Calculated properties

Pd2SrB2C [I4/mmm]; r²SCAN; Re(ε) at 633 nm 5.6; Im(ε) at 633 nm 16
ScHfPTe [R3m]; r²SCAN; Re(ε) at 633 nm 2.4; Im(ε) at 633 nm 11
SnAu6Pd2 [P4_2/mnm]; r²SCAN; Re(ε) at 633 nm -8.7; Im(ε) at 633 nm 11
BiMg5Sb2 [Immm]; r²SCAN+rVV10; Re(ε) at 633 nm 6.6; Im(ε) at 633 nm 16
ScNiRu2C [P4/mmm]; r²SCAN; Re(ε) at 633 nm 5.3; Im(ε) at 633 nm 23
Ga5Ag3Ba2 [P-4m2]; r²SCAN; Re(ε) at 633 nm -8.0; Im(ε) at 633 nm 17
CaIr2Zn3 [Cmcm]; r²SCAN; Re(ε) at 633 nm -0.74; Im(ε) at 633 nm 12
La3Ag2In2 [C2/m]; r²SCAN; Re(ε) at 633 nm -5.0; Im(ε) at 633 nm 15
MgZn2-type Os2Zr; r²SCAN; Re(ε) at 633 nm -3.7; Im(ε) at 633 nm 36
Ru5V4Mg [P4/mmm]; r²SCAN; Re(ε) at 633 nm 12; Im(ε) at 633 nm 43
VMo [Imma]; r²SCAN; Re(ε) at 633 nm -1.3; Im(ε) at 633 nm 29
SrIrPdGaSn [P4/nmm]; r²SCAN; Re(ε) at 633 nm -5.4; Im(ε) at 633 nm 15